Simulation summary

amorphous multicomponent oxide with In, Ga and Zn cations in a mole ratio of 3:1:2, In atom (neighbours O at 2.10, 2.20, 2.23, 2.24 and 2.25 Å; H at 1.96 Å; nearest metal Zn at 3.08 Å; 1.96 Å from the defect) at an O vacancy holding one H (charge -1; as H on metal; the missing O was bonded to 3 In; nearest metals In at 1.5 Å, In at 2.2 Å, Ga at 2.5 Å, In at 2.7 Å and In at 3.5 Å) by LAK ΔSCF on r²SCAN geometries (remark: not checked against measurements; a learned potential made the glass; it may ionize in a larger cell; metals trap two of the electrons, and in HSE06 such forms are almost never as stable as charge +1; includes a lasting rearrangement of the glass; without the cell's charged background, about 0.2 eV higher per unit of positive charge) → core-level In 3d binding-energy shift (relative to its element's mean in the defect-free film) -0.07 eV
gas-phase dissociative electron attachment e⁻ + AsH(iPr) → AsH⁻ + iPr by r²SCAN-D4//ωB97X-D3(BJ) (remark: not checked against measurements) → thermochemical threshold energy at 0 K 1.06 eV
Hf(N(CH3)2)3Cp(NH) adsorbed on Hf/N-terminated HfN(100) by optB88-vdW//rev-vdW-DF2 (remark: the same calculation in rev-vdW-DF2 missed its lab check) → formation energy (against Hf(s), CH4(g), NH3(g) and H2(g)) 3.74 eV
gas-phase DI channel e⁻ + InFBr → 2e⁻ + InBr⁺ + F by ωB97M-V//ωB97X-D3(BJ) (remark: not checked against measurements) → thermochemical threshold energy at 0 K 11.98 eV
SiH<sub>2</sub>F<sub>2</sub>* → SiH<sub>2</sub>F* + F* on the Si-terminated tetragonal MoSi<sub>2</sub>(112) surface by RPBE//rev-vdW-DF2 (remark: not checked against measurements) → reaction energy (each species adsorbed separately) -0.89 eV
amorphous gallium-zinc oxide (5:1 Ga:Zn), Ga atom (neighbours O at 1.82, 1.85, 1.87 and 1.87 Å; nearest metal Ga at 3.02 Å; 4.5 Å from the defect) at an O vacancy holding one H (charge 0; as H on metal; the missing O was bonded to 2 Ga and 1 Zn; nearest metals Ga at 1.8 Å, Zn at 2.0 Å, Ga at 2.2 Å, Ga at 2.6 Å and Ga at 2.8 Å) by LAK on r²SCAN geometries (remark: not checked against measurements; a learned potential made the glass; the isotropic part lacks core polarization; this form is never the stable one in HSE06) → isotropic ⁶⁹Ga hyperfine coupling 75.5 MHz, principal ⁶⁹Ga hyperfine value (smallest in size) 73.0 MHz, principal ⁶⁹Ga hyperfine value (middle in size) 73.1 MHz, principal ⁶⁹Ga hyperfine value (largest in size) 80.3 MHz
gaseous CoF2(NH2), name: amidodifluorocobalt by r²SCAN-D4//ωB97X-D3(BJ) (remark: not checked against measurements; a structure keeps a stray imaginary mode; not a one-electron transition, so may not be a spectrum's first strong band) → anion vertical detachment energy 2.77 eV
rebonded SB-stepped Si(001)-2×1 surface (otherwise bare), reaction Br* + H* → HBr(g) (recombinative desorption) at two neighbouring rebonded atoms at a step's foot (Si-Br and Si-H), lateral cell area of 4.73 nm² by HSE06-D3(BJ)//r²SCAN+rVV10 (remark: not checked against measurements; a structure isn't fully relaxed; other bonds change too; the steps were kept buckled, though a level form with spins is lower in some methods) → reaction energy (to the separated products) 3.20 eV
H-covered 4H-SiC(000-1), reaction H* + H* → H2(g) (recombinative desorption) at two neighbouring top atoms (C-H and C-H), lateral cell area of 0.98 nm² by rev-vdW-DF2//r²SCAN+rVV10 (remark: r2SCAN+rVV10 missed its lab check on barriers; a spin crossing wasn't calculated; its electronic state is in doubt) → reverse barrier (from the adsorbed products) 0.16 eV
amorphous HfO<sub>2</sub> film on amorphous Al<sub>2</sub>O<sub>3</sub>, O atom (bonded to 3 Hf at 2.04 to 2.21 Å; 5.0 Å from the defect's centre; 4.3 Å into the amorphous HfO2 from the interface) at an O vacancy (charge +1; spin moment 1 μB; 1.7 Å into the amorphous HfO2 from the interface) in a stack by PBEsol ΔSCF on HSE06 geometries (remark: atoms' shifts narrowly missed their lab check; one small model of the interface; includes a wider rearrangement of the stack; the carrier is trapped on other atoms nearby) → initial-state part of the O 1s shift (relative to the mean line inside the amorphous HfO2 without the defect) 0.47 eV, final-state (screening) part of the O 1s shift (relative to the mean line inside the amorphous HfO2 without the defect) 0.02 eV
breakup of the free negative ion SiH<sub>3</sub>(SH)⁻ into SiH<sub>2</sub>(SH) and H⁻ fragments by ωB97M-V//ωB97X-D3(BJ) (remark: not checked against measurements; the ion is at best metastable) → dissociation energy at 0 K 2.52 eV
amorphous InGaZnO4 of low density (5.24 g/cm³), Zn atom (bonded to 4 O; 3.79 Å from the defect) at an O vacancy holding one H (charge +1; as H on metal; the missing O was bonded to 1 In, 2 Ga and 1 Zn; nearest metals Ga at 2.0 Å, Ga at 2.0 Å, Zn at 2.1 Å, In at 2.4 Å and Zn at 3.7 Å) by r2SCAN meta-GGA (remark: not checked against measurements; a learned potential made the glass; the structure isn't a minimum in HSE06; without the cell's charged background, about 0.2 eV higher per unit of positive charge; with the core hole its sign may differ) → initial-state Zn 1s binding-energy shift (relative to its element's mean in the defect-free film) 0.12 eV, initial-state Zn 1s binding-energy shift (relative to the same atom without the defect) 0.50 eV
amorphous In-Ga oxide (In:Ga = 2:1), Ga atom (bonded to 5 O; 3.06 Å from the defect) at an O vacancy holding one H (charge +1; as H on metal; the missing O was bonded to 2 In and 1 Ga; nearest metals In at 2.0 Å, In at 2.1 Å, Ga at 2.8 Å, In at 3.1 Å and Ga at 3.2 Å) by r2SCAN meta-GGA (remark: such values missed their lab check; a learned potential made the glass; includes a lasting rearrangement of the glass) → quadrupole coupling C_Q of ⁷¹Ga -8.2 MHz, field-gradient asymmetry η 0.89
bare (10-10) facet of hexagonal wurtzite ZnO, Hf atom (in Cl3Hf; bonded to 3 Cl, and to 2 O of the surface) of the adsorbed product of the step HfCl4 → HfCl3* + Cl*, surface coverage 0.75 nm⁻² by r²SCAN on r²SCAN+rVV10 geometries (remark: the product may have lower forms; less sure, as electrons probably drifted into a level that the hole pulls down) → Bader charge of Hf (with the core hole, counting its charge) 2.47 e, adsorbate's gain of Bader electrons with the core hole (which overstates the charge transfer) 0.52
wurtzite CoO(0001) with 5.7 bridging OH per nm² (a model of cobalt's native oxide), reaction [C2H3O2]* + HfCl4 → Cl* + [C2H3O2]HfCl3* at a full inhibitor layer of acetic acid (bound by AcOH + OH* → C2H3O2* + H2O; 5.7 per nm²), 1.40 nm² cell, gas at 10 Pa by transition-state theory on rev-vdW-DF2//r²SCAN+rVV10 (remark: not checked against measurements; a higher saddle may lie on the way; an unconfirmed saddle; in the adsorbed product the ligand only bridges to the surface; this method nearly closes the oxide's gap; with estimated vibrations) → log10 of the reverse rate constant in s⁻¹ (250 °C) 0.1
single ruthenium adatom on ruthenium (0001) with cobalt on a quarter of the top-layer lattice sites by transition-state theory on r²SCAN+rVV10 with PBEsol's prefactor (remark: not checked against measurements; the added element's arrangement is assumed) → rate per path of hopping in the easiest direction (25 °C) 1200 s⁻¹, rate per path of hopping in the easiest direction (100 °C) 97000 s⁻¹, rate per path of hopping in the easiest direction (250 °C) 1.4e+07 s⁻¹, rate per path of hopping in the easiest direction (400 °C) 2.3e+08 s⁻¹